Simulation summary

1. baddeleyite-type hafnium dioxide, complex formed by a tungsten atom occupying a hafnium lattice site and a silicon atom occupying a hafnium lattice site, net spin 1 μB at charge +1 and 2 μB at charge 0, in a metastable form at charge 0: HSE06 hybrid DFT (remark: such values missed their lab check) luminescence band width at 0 K for capture of an electron by the defect with charge +1 0.54 eV
2. silicon, complex formed by a fluorine interstitial defect and a substitutional sulfur dopant, net spin 0 μB at charge +1 and 1 μB at charge 0: DD-r2SCAN (remark: it has rearranged away from the named sites; such values missed their lab check) luminescence band width at 0 K for capture of an electron by the defect with charge +1 0.05 eV, PL FWHM (0 K, hole capture, initial charge 0) 0.06 eV
3. aluminum nitride, antimony atom occupying a nitrogen lattice site, net spin 1 μB at charge +5 and 0 μB at charge +4, in a metastable form at charge +4: HSE06 hybrid DFT (remark: one charge is never the lowest (negative U); the spin is unsure; an unsure charge correction; such values missed their lab check) luminescence band width at 0 K for capture of an electron by the defect with charge +5 0.41 eV
4. 4H-SiC (P63mc), Be on Si's site next to Mg on Si's site, on the hexagonal site of Si and the hexagonal site of Si, net spin 1 μB at charge -1 and 0 μB at charge -2, in a metastable form at charge -2: HISS (remark: the spin is unsure; such values missed their lab check) luminescence band width at 0 K for capture of an electron by the defect with charge -1 0.47 eV, PL FWHM (0 K, hole capture, initial charge -2) 0.41 eV
5. α-quartz silicon dioxide (No. 154), complex formed by a zirconium atom occupying a silicon lattice site and an aluminum atom occupying a silicon lattice site, net spin 1 μB at charge 0 and 0 μB at charge -1: HSE06 hybrid DFT (remark: the pair isn't bound at some charges; such values missed their lab check) luminescence band width at 0 K for capture of an electron by the defect with charge 0 0.69 eV
6. wurtzite GaN (P63mc), vacancy of Ga next to interstitial F, net spin 1 μB at charge -1 and 0 μB at charge -2: HISS (remark: such values missed their lab check) luminescence band width at 0 K for capture of an electron by the defect with charge -1 0.44 eV, PL FWHM (0 K, hole capture, initial charge -2) 0.43 eV
7. monoclinic zirconium oxide (No. 14), nitrogen atom occupying an oxygen lattice site, on the O site with 3 Zr neighbours at a mean 2.09 Å, net spin 1 μB at charge +2 and 0 μB at charge +1, in a metastable form at charge +2: DD-r2SCAN (remark: one charge is never the lowest (negative U); such values missed their lab check) luminescence band width at 0 K for capture of an electron by the defect with charge +2 0.62 eV